DFT results

At the MS-B86bl level, a neutral Si monovacancy (next to 8 Mo and 2 Si) in TaVMo<sub>8</sub>Si<sub>6</sub> [#5] (32-atom cell, from the pure elements) (remark: doubtful: it includes the strain energy of another functional's geometry) shows an energy of formation of 2.33 eV.
According to HSE, a neutral Zn monovacancy in Nb<sub>2</sub>Rh<sub>3</sub>Zn [#123] (24-atom cell, from the pure elements) (remark: doubtful: it includes the strain energy of another functional's geometry) has an energy of formation of 2.57 eV.
According to HSE06+D3(BJ), a neutral At vacancy (2-fold site) in HfAt4 [P-1] (30-atom cell, Hf-rich) (remark: doubtful: it includes the strain energy of another functional's geometry) has an energy of formation of 2.00 eV.
At the GGA-PBEsol level, a neutral Cr monovacancy in CrAg<sub>3</sub>S<sub>4</sub> [#121] (32-atom cell, from the pure elements) shows an energy of formation of 4.04 eV.
According to MS-B86bl, a neutral Mo monovacancy (site 2 of 4) in Mo<sub>4</sub>SSe<sub>5</sub>Te<sub>2</sub> [#1] (24-atom cell, from the pure elements) (remark: doubtful: it includes the strain energy of another functional's geometry) has an energy of formation of 3.95 eV.
According to SevenNet-l3i5 (machine-learned potential), a neutral Zn monovacancy (site 3 of 3) in MgZn<sub>5</sub>O<sub>6</sub> [#3] (24-atom cell, from the pure elements) has an energy of formation of 5.47 eV.
At the PET-OMat-S (machine-learned potential) level, a neutral Sn vacancy (site 1 of 4) in Sn4S5Te3 [P3m1] (36-atom cell, from the pure elements) (remark: doubtful: it includes the strain energy of another functional's geometry) shows an energy of formation of 3.93 eV.
At the r²SCAN level, a neutral Ni monovacancy (site 2 of 5) in TaNi<sub>14</sub>Ga [#123] (32-atom cell, from the pure elements) shows an energy of formation of 1.14 eV.